According to PBEsol, trigonal Cu2HfSc2 (#164) (fixed Sc2HfIr2 cell) has a density of states within about 0.2 eV of the Fermi level of 1.220 states/eV per atom, a Drude plasma energy (mean over directions) of 2.575 eV, a Drude plasma energy (in the basal plane) of 2.672 eV, a Drude plasma energy (along c) of 2.369 eV, a resistivity times mean free path, ρλ (mean over directions) of 17.33 10⁻¹⁶ Ω m² and a resistivity times mean free path, ρλ (along c) of 20.52 10⁻¹⁶ Ω m².
At the PET-OMAD-S (machine-learned potential) level, orthorhombic AlGaAu2O4 (#58) (remark: without LO-TO splitting) shows a highest zone-center phonon frequency of 708 cm⁻¹.
According to MS1, cubic W4TiHf (#216) has a volume of 17.5 Å³ per atom.
At the HSE06 level, CsGaSe2 (C2/c) shows a formation energy of -1.12 eV per atom.